Simulation summary

formula  symmetry  method  a [angstrom]  unit-cell parameter c [angstrom]  density ρ [g/cm3]  average nearest-neighbour interatomic distance [angstrom]  smallest first-neighbour distance of ruthenium [angstrom]  longest Ru–neighbour distance in the first coordination sphere [angstrom]
Lu$_{3}$Ru$_{2}$Al  P4/mmm  DFT (r2SCAN)  3.382  10.22  10.71  2.887  2.835  2.929